Simulation summary

crystal & symmetry & system & functional & density of states at the Fermi level [states/(eV atom)] \\
\hline
AlRu & Pm-3m, No. 221 & Zn randomly substituted for Ru, concentration 24% on the ruthenium sublattice, 11.8 per 100 sites overall & PBEsol & 0.30 \\